Calculated properties

* tetragonal Ti2GaAl [P4/mmm, no. 123]: rVV10 (remark: doubtful: it includes the strain energy of another functional's geometry) formation energy -0.41 eV/atom
* rhombohedral In3BAs4 [R3m, no. 160]: PBE average DOS within approximately ±0.2 eV of the Fermi level 0.054 states/eV per atom
* orthorhombic NaCoCl3 [Cmcm, no. 63], (001) biaxial strain, ε = +0.8%: PBE (remark: doubtful: the cell isn't fully relaxed) volume 20.3 Å^3/atom
* tetragonal Pb2ZrNbO6 [P4mm, no. 99]: PBEsol calculated density 8.284 g/cm³, average nearest-neighbor distance 2.111 Å, lattice parameter a 4.094 Å, lattice constant c 8.307 Å, average nearest-neighbor distance at the 6-coordinate Nb site 2.039 Å